{"compound": "α-cristobalite SiO2(101) with 4.9 single silanols per nm²", "system": "O atom (in C9H24N3O3Zr; bonded to 2 O) of the adsorbed product of the step O-Zr(NEtMe)3* + O3 → O-Zr(NEtMe)2(NMeCHMe-OOOH)* (earlier: Zr(NEtMe)4 binds at O-H and loses NEtMe as HNEtMe), coverage 0.61 per nm²", "method": "r2SCAN ΔSCF on r2SCAN+rVV10 geometries", "remark": "its lab check passed, but had no case like this; the product may have lower forms; less sure, as electrons probably drifted into a level that the hole pulls down", "O 1s core-level binding energy (CLBE, from the surface's pre-adsorption vacuum level, aligned to one measured peak) [eV]": 540.23, "E_B(O 1s) − E_B(substrate O 1s) [eV]": 2.26, "core-hole screening contribution to the O 1s BE shift relative to the substrate signal [eV]": -0.93}
{"compound": "hydroxylated monoclinic HfO₂(001) surface (7.6 bridging OH/nm²)", "system": "surface O atom (bonded to 2 Hf, and to B of the adsorbate; 0.2 Å below the adsorbate-free surface's top heavy atom) beside reacted B2H6 (rearranged), coverage 0.95 per nm²", "method": "r2SCAN ΔSCF on r2SCAN+rVV10 geometries", "remark": "its lab check passed, but had no case like this; other products may be lower", "O 1s core-level binding energy (CLBE, from the surface's pre-adsorption vacuum level, aligned to one measured peak) [eV]": 536.13, "E_B(O 1s) − E_B(substrate O 1s) [eV]": 0.83, "initial-state term of ΔE_B(O 1s) relative to the substrate line [eV]": 0.22, "core-hole screening contribution to the O 1s BE shift relative to the substrate signal [eV]": 0.61}